According to MS1, a neutral interstitial H atom in Cr4 Mo1 Pt1 (F-43m) (cell size N_atoms = 24) has a density of states within about 0.4 eV of the Fermi level of 0.843 states/eV per atom.
According to HISS+SOC, a (001) slab of Pd4 W1 (I4/m) (film 7.6 angstroms in thickness) has a density of states within about 0.2 eV of the Fermi level of 0.616 states/eV per atom.
At the HISS level, Al5 Rh1 Ru4 (P4/m) shows a calculated band gap of 0.00 eV.
At the HISS+SOC level, a (110) slab of Hf1 In1 Ni1 Pt1 (F-43m) (film 4.5 angstroms in thickness) shows a calculated band gap of 0.00 eV.
According to LDA, a (110) slab of B2 BeCu (film 9.4 angstroms in thickness) (remark: doubtful: it includes the strain energy of another functional's geometry) has a surface energy of 2.17 J/m2.
According to LDA, I2 O2 Zr1 (P-1) has a hole mass (harmonic mean over directions) of 0.907 m_e.
According to r²SCAN, a (100) slab of Fe2 Ge1 Mn1 N1 (I4/mcm) (film 5.1 angstroms in thickness) (remark: not the ground state) has a net magnetic moment of 1.69 μB/atom.
According to SCAN+rVV10, a neutral Al-on-Pd antisite defect in Al4 Ca3 Pd4 (I-42m) (33-atom supercell, elemental reference states) (remark: doubtful: it includes the strain energy of another functional's geometry) has a formation energy of 1.69 eV.
At the HSE06 level, Pb5CdSe3Te3 (P1) shows a calculated widest gap near the Fermi level of 1.044 eV and a calculated gap between filled and empty levels of 1.044 eV.
At the PBEsol+SOC level, a neutral Ta-site vacancy in K3 Nb1 O9 Ta2 (Cmmm) (cell size N_atoms = 30) shows a calculated widest gap near the Fermi level of 2.305 eV and a calculated gap between filled and empty levels of 0.000 eV.
According to r²SCAN, Ni3 Ru7 (P-6m2) has a formation energy of 0.08 eV/atom.
According to HISS, a (100) slab of Cl1 Ni1 O3 Sr2 (P4/nmm) (film 9.5 angstroms in thickness) (remark: doubtful: it includes the strain energy of another functional's geometry) has a surface energy of 0.82 J/m2.
At the HSE06 level, a (110) slab of cotunnite (PbCl2) (Pnma) (film 7.2 angstroms in thickness) shows an electron affinity of 2.85 eV.
According to rSCAN, a (110) slab of cubic Mg2Ge (film 13.5 angstroms in thickness) has an ionization energy of 4.06 eV.
At the HSE12 level, a (100) slab of Ag1 Br4 Cl1 Pb2 (C2/m) (film 5.9 angstroms in thickness) shows a calculated smallest direct gap of 3.366 eV.
According to HSE06, a neutral Rh-site vacancy in a sheet of Br1 Po1 Rh1 (cell size N_atoms = 36) has a height between the outermost atoms of 3.073 Å, a mean outward shift of the defect site's first shell of neighbours of 0.064 Å and a largest shift of a host atom of 0.261 Å.